Calculated properties

According to DFT-r2SCAN, a neutral native P interstitial in ordered K<sub>1.5</sub>Na<sub>0.5</sub>PO<sub>3</sub>F in P-3m1 (supercell of 42 atoms) has a net spin moment of the cell of 1 μB and a largest spin moment on one atom of 0.105 μB.
According to DFT-PBEsol, Ag replacing Ti in TiO<sub>2</sub>-II in Pbcn (site fraction 1/8) (remark: doubtful: the moment doesn't fit the electron count, so bands are partly filled on this k-mesh) has a net spin moment of the cell of 0.653 μB and a largest spin moment on one atom of 0.207 μB.
According to r2SCAN+D4, Cl replacing Se (site 4 of 4) in Se<sub>2</sub>F in P1 (doped with 12.5% chlorine) (remark: doubtful) has a net spin moment of the cell of 0.499 μB and a largest spin moment on one atom of 0.146 μB.
At the DFT-PBEsol level, a neutral vacancy on the O sublattice (site 1 of 3) in Ta<sub>2</sub>SrK<sub>2</sub>O<sub>7</sub> in I4/mmm (supercell of 24 atoms) (remark: doubtful: the moment doesn't fit the electron count, so bands are partly filled on this k-mesh) shows a net spin moment of the cell of 1.125 μB and a largest spin moment on one atom of 0.118 μB.